First-principles data

Calculations on HfTa2Nb2C5 (Cm, monoclinic) with PBEsol yield a shortest distance from Nb to its first shell of neighbours of 2.221 Å and a longest distance from Nb to its first shell of neighbours of 2.259 Å.
With PBE, we obtain for Ti2Nb5 (C2/m, monoclinic) a shortest distance from Nb to its first shell of neighbours of 2.785 Å and a longest distance from Nb to its first shell of neighbours of 3.407 Å.